We ran HSE06-D3(BJ)//r2SCAN+rVV10 on the etch reaction InF3(s) + 3 Hacnac(g) → In(acnac)3(g) + 3 HF(g) (acnac = 4-iminopent-2-en-2-olate) of InF3 bulk (R-3c) (remark: only r2SCAN+rVV10 has a lab check's verdict) and found that its overall reaction energy per atom removed is 2.13 eV.

When the reaction Hf* + 4 F* + 2 HCl(g) → Hf vacancy + HfF2Cl2(g) + 2 HF(g) at a top Hf atom (originally bonded to 6 F; already out on the surface, 6.3 Å from its lattice site) on fluorinated monoclinic HfO2(-111), with 18.3 F per nm² (in a rebuilt form of the surface, 1.31 nm² cell) is calculated with RPBE//r2SCAN+rVV10 (remark: r2SCAN+rVV10 missed its lab check on which materials etch; the surface has many rebuilt forms, and lower ones may exist; the surface is metastable, as it has a lower form), the overall reaction energy per atom removed is 1.33 eV.

When the etch reaction GaF3(s) + 3 iPrOH(g) → Ga(OiPr)3(g) + 3 HF(g) of GaF3 bulk (R-3c) is calculated with rev-vdW-DF2//r2SCAN+rVV10 (remark: only r2SCAN+rVV10 has a lab check's verdict), the overall reaction energy per atom removed is 2.81 eV.

When the reaction Zr* + 4 F* + 2 SiH4(g) → Zr vacancy + ZrH2F2(g) + 2 SiH3F(g) at a top Zr atom (originally bonded to 6 F) on beta-ZrF4 (-111) (1.80 nm² cell) is calculated with ωB97M-V//r2SCAN+rVV10 (remark: r2SCAN+rVV10 missed its lab check on which materials etch), the overall reaction energy per atom removed is 4.90 eV.

We ran r2SCAN+rVV10 on the reaction La* + 3 F* + 3 iPrOH(g) → La vacancy + La(OiPr)3(g) + 3 HF(g) at a top La atom (originally bonded to 9 F) on (0001) surface of LaF3 (1.33 nm² cell) (remark: this method missed its lab check on which materials etch) and found that its overall reaction energy per atom removed is 8.24 eV.

We ran RPBE//r2SCAN+rVV10 on the reaction Sc* + 3 F* + DME(g) → Sc vacancy + ScF3(DME)(g) (DME = 1,2-dimethoxyethane) at a top Sc atom (originally bonded to 5 F) on ScF3(100) at its fivefold site (1.62 nm² cell) (remark: not checked against measurements; includes a rearrangement of the surface; the vacancy's form may be peculiar to r2SCAN+rVV10) and found that its overall reaction energy per atom removed is 3.43 eV.

We ran r2SCAN+rVV10 on the etch reaction CuCl2(s) + CNCH3(g) → CuCl2(CNCH3)(g) of bulk CuCl2 (C2/m) and found that its overall reaction energy per atom removed is 0.59 eV.

When the reaction Cu* + Cl* + dmpe(g) → Cu vacancy + CuCl(dmpe)(g) (dmpe = 1,2-bis(dimethylphosphino)ethane) at a top Cu atom (originally bonded to 3 Cl) on (110) surface of CuCl (1.60 nm² cell) is calculated with RPBE//r2SCAN+rVV10 (remark: not checked against measurements; the whole slab distorted, so it may not be the real surface), the overall reaction energy per atom removed is -0.73 eV.

We ran rev-vdW-DF2//r2SCAN+rVV10 on the etch reaction SnF4(s) + 3 HCOOH(g) → SnF(HCOO)3(g) + 3 HF(g) of SnF4 bulk (I4/mmm) (remark: only r2SCAN+rVV10 has a lab check's verdict) and found that its overall reaction energy per atom removed is 1.01 eV.

When the etch reaction LaCl3(s) + 2 NMe3(g) → LaCl3(NMe3)2(g) of LaCl3 bulk (P63/m) is calculated with HSE06-D3(BJ)//r2SCAN+rVV10 (remark: only r2SCAN+rVV10 has a lab check's verdict), the overall reaction energy per atom removed is 0.98 eV.

We ran ωB97M-V//r2SCAN+rVV10 on the reaction Ga* + 3 HCl(g) + THF(g) → Ga vacancy holding 3 H + GaCl3(THF)(g) at a top Ga atom (originally bonded to 3 O) on pristine β-Ga2O3(010) (1.37 nm² cell) (remark: not checked against measurements; the surface is metastable, as it has a lower form) and found that its overall reaction energy per atom removed is -5.16 eV.

When the reaction Mg* + 2 Cl* + 2 Hacnac(g) → Mg vacancy + Mg(acnac)2(g) + 2 HCl(g) (acnac = 4-iminopent-2-en-2-olate) at a top Mg atom (originally bonded to 5 Cl) on MgCl2(10-14) (1.56 nm² cell) is calculated with rev-vdW-DF2//r2SCAN+rVV10 (remark: r2SCAN+rVV10 missed its lab check on which materials etch), the overall reaction energy per atom removed is 2.60 eV.

We ran ωB97M-V//r2SCAN+rVV10 on the reaction Hf* + 4 F* + 3 H(Me2amd)(g) → Hf vacancy + HfF(Me2amd)3(g) + 3 HF(g) (Me2amd = N,N'-dimethylacetamidinate) at a top Hf atom (originally bonded to 6 F) on amorphous HfF4 (1.39 nm² cell) (remark: r2SCAN+rVV10 missed its lab check on which materials etch; one site of one small amorphous model) and found that its overall reaction energy per atom removed is 4.14 eV.

We ran rev-vdW-DF2//r2SCAN+rVV10 on the reaction Fe* + 2 Cl* + 2 CH3CN(g) → Fe vacancy + FeCl2(CH3CN)2(g) at a top Fe atom (originally bonded to 5 Cl) on (10-14) surface of FeCl2 (1.50 nm² cell) (remark: not checked against measurements; includes a rearrangement of the surface; its electronic state is in doubt; the vacancy's form may be peculiar to r2SCAN+rVV10) and found that its overall reaction energy per atom removed is -0.27 eV.

When the reaction Y* + 3 F* + 2 SiH4(g) → Y vacancy + YH2F(g) + 2 SiH3F(g) at a top Y atom (originally bonded to 3 O and 3 F) on F-covered bixbyite Y2O3(111) with 3.1 F atoms per nm² (1.94 nm² cell) is calculated with rev-vdW-DF2//r2SCAN+rVV10 (remark: r2SCAN+rVV10 missed its lab check on which materials etch), the overall reaction energy per atom removed is 10.49 eV.

We ran HSE06-D3(BJ)//r2SCAN+rVV10 on the reaction Zn* + 2 F* + 2 CF3COOH(g) → Zn vacancy + Zn(CF3COO)2(g) + 2 HF(g) at a top Zn atom (originally bonded to 5 F) on (110) surface of ZnF2 (1.65 nm² cell) (remark: r2SCAN+rVV10 missed its lab check on which materials etch) and found that its overall reaction energy per atom removed is 3.11 eV.

When the reaction Pd* + 2 Cl* + H2O(g) → Pd vacancy + PdCl(OH)(g) + HCl(g) at a top Pd atom (originally bonded to 4 Cl) on (110) surface of α-PdCl2 (1.55 nm² cell) is calculated with rev-vdW-DF2//r2SCAN+rVV10 (remark: r2SCAN+rVV10 missed its lab check on which materials etch; another spin state is close in energy), the overall reaction energy per atom removed is 5.41 eV.

We ran HSE06-D3(BJ)//r2SCAN+rVV10 on the etch reaction MgF2(s) + Hacnac(g) → MgF(acnac)(g) + HF(g) (acnac = 4-iminopent-2-en-2-olate) of MgF2 bulk (P42/mnm) (remark: only r2SCAN+rVV10 has a lab check's verdict) and found that its overall reaction energy per atom removed is 3.56 eV.

We ran r2SCAN+rVV10 on the reaction Sn* + 4 F* + THF(g) → Sn vacancy + SnF4(THF)(g) at a top Sn atom (originally bonded to 5 O and 1 F) on fluorinated rutile SnO2(110) (9.3 F/nm²) (1.29 nm² cell) (remark: not checked against measurements; sensitive to the slab's thickness) and found that its overall reaction energy per atom removed is 4.75 eV.

When the reaction Ca* + 2 HCl(g) + 2 CO(g) → Ca vacancy holding 2 H + CaCl2(CO)2(g) at a top Ca atom (originally bonded to 5 O) on unpassivated CaO(100) surface (1.37 nm² cell) is calculated with RPBE//r2SCAN+rVV10 (remark: not checked against measurements), the overall reaction energy per atom removed is -0.87 eV.

We ran ωB97M-V//r2SCAN+rVV10 on the etch reaction 1/2 Sc2O3(s) + 3 CH3OH(g) → Sc(OCH3)3(g) + 1.5 H2O(g) of bulk Sc2O3 (Ia-3) (remark: only r2SCAN+rVV10 has a lab check's verdict) and found that its overall reaction energy per atom removed is 2.84 eV.

We ran rev-vdW-DF2//r2SCAN+rVV10 on the reaction La* + 3 Hacnac(g) → La vacancy holding 3 H + La(acnac)3(g) (acnac = 4-iminopent-2-en-2-olate) at a top La atom (originally bonded to 6 O) on pristine hexagonal La2O3(0001) (1.20 nm² cell) (remark: r2SCAN+rVV10 missed its lab check on which materials etch) and found that its overall reaction energy per atom removed is -0.54 eV.

We ran rev-vdW-DF2//r2SCAN+rVV10 on the reaction Ni* + 2 Cl* + 2 C2H6(g) → Ni(C2H5)2(g) + 2 HCl(g) at the added Ni atom (originally bonded to 4 Cl) on NiCl2(10-14) surface with one added formula unit of NiCl2 (1.44 nm² cell) (remark: r2SCAN+rVV10 missed its lab check on which materials etch) and found that its overall reaction energy per atom removed is 3.43 eV.

We ran RPBE//r2SCAN+rVV10 on the etch reaction CdF2(s) + 2 HCl(g) → CdCl2(g) + 2 HF(g) of CdF2 bulk (Fm-3m) (remark: only r2SCAN+rVV10 has a lab check's verdict) and found that its overall reaction energy per atom removed is -0.01 eV.

When the etch reaction YF3(s) + 2 HCOOH(g) → YF(HCOO)2(g) + 2 HF(g) of YF3 bulk (Pnma) is calculated with rev-vdW-DF2//r2SCAN+rVV10 (remark: only r2SCAN+rVV10 has a lab check's verdict), the overall reaction energy per atom removed is 3.64 eV.

When the reaction Fe* + 3 F* + 2 Hacac(g) → Fe vacancy + FeF(acac)2(g) + 2 HF(g) at a top Fe atom (originally bonded to 5 F) on FeF3(01-12), fivefold site (1.33 nm² cell) is calculated with r2SCAN+rVV10 (remark: this method missed its lab check on which materials etch), the overall reaction energy per atom removed is 3.67 eV.

We ran RPBE//r2SCAN+rVV10 on the reaction Al* + 3 F* + 2 Zn(C2H5)2(g) → Al vacancy + AlF(C2H5)2(g) + 2 ZnF(C2H5)(g) at a top Al atom (originally bonded to 5 F) on α-AlF3(11-20) (1.39 nm² cell) (remark: r2SCAN+rVV10 missed its lab check on which materials etch) and found that its overall reaction energy per atom removed is 3.47 eV.

When the reaction Li* + F* + PEt3(g) → Li vacancy + LiF(PEt3)(g) at a top Li atom (originally bonded to 5 F) on (100) surface of LiF (1.18 nm² cell) is calculated with r2SCAN+rVV10 (remark: not checked against measurements), the overall reaction energy per atom removed is 3.39 eV.